DFT results

Task: estimate the r²SCAN result for the (100) surface of MgHg2Te3 (space group I-4m2) (9.2 Å film).
Answer: IP 5.42 eV

Task: estimate the r²SCAN result for an Al-on-Mg substitution (Al_{Mg}) in perovskite potassium trifluoromagnesate (1 in 7).
Answer: calculated largest gap near E_F 7.903 eV and calculated energy gap between occupied and unoccupied states 0.000 eV

Task: estimate the MACE-MPA-0 (machine-learned potential) result for ordered GaAl₀.₅In₀.₅O₃ (space group R3, no. 146).
Answer: E_form -2.19 eV/atom

Task: estimate the GGA-PBEsol result for ordered InP₀.₅As₀.₅ (space group P3m1, no. 156) (remark: doubtful: the gap is so narrow that the bands may be crossed or inverted).
Answer: calculated E_g^dir 0.097 eV